Calculated properties

Compound & Symmetry & System & Method & Remark & Result & experiment \\
\hline
monoclinic Bi2Sb2S3TeSe2 & Pm & - & HSE06@PBE & - & calculated Eg 0.85 eV & - \\
hexagonal LuAl3 & P6_3/mmc & (0001) facet, 4.6 Å thin film & DFT-LDA & doubtful & density of states N(E) averaged over approximately EF ± 0.2 eV 0.486 states/eV per atom & - \\
MoAlB MAB phase & - & neutral point defect Mo_Al, 30-atom simulation cell, with respect to the elemental phases & PET-OMat-S (machine-learned potential) & - & energy of formation 1.46 eV & - \\
CdCl2-type NiCl2 & - & nanosheet, 2L & DFT-LDA & - & largest local magnetic moment (spin contribution) 1.390 Bohr magnetons & - \\
MgHgZn3S5 & Cm & neutral Zn vacancy (site 3 of 3), 30-atom cell & GGA-PBEsol & doubtful: the moment doesn't fit the electron count, so bands are partly filled on this k-mesh & net magnetic moment of the simulation cell (spin only) 0.895 Bohr magnetons; largest local magnetic moment (spin contribution) 0.146 Bohr magnetons & - \\
orthorhombic Ge2SSe & Pmn2_1 & point defect Sn_Ge (next to 3 S), sublattice concentration 1/16 & DFT-LDA & doubtful: it includes the strain energy of another functional's geometry & ΔE_sub -0.37 eV & - \\
rhombohedral Sn2GeSi & R3m & - & MACE-MPA-0 (machine-learned potential) & - & lowest zone-centre optic mode frequency (negative when imaginary) 47.01 1/cm & - \\
hexagonal SiC & P-6m2 & nanosheet, layer number N = 1 & HSE06@PBE & - & calculated Eg 3.38 eV & bulk SiC (2H, P63mc): band gap 3.35 eV (indirect) \\